DFT results

hydroxylated monoclinic HfO$_2$(001) surface (7.6 bridging OH/nm²), intact adsorbed acetylacetone (enol), 0.95 nm⁻² coverage | r2SCAN on r2SCAN+rVV10 geometries (remark: at best metastable, as a reacted form is lower) | adsorbate-induced VL shift vs. the surface before adsorption -0.95 eV
fluorinated bixbyite Y$_2$O$_3$(111) surface (3.1 bridging F/nm²), reacted acetylacetone (enol) (split into C5H7O2 (on Y) and H (on O)), 0.52 nm⁻² coverage | r2SCAN on r2SCAN+rVV10 geometries (remark: other products may be lower) | adsorbate-induced VL shift vs. the surface before adsorption -0.27 eV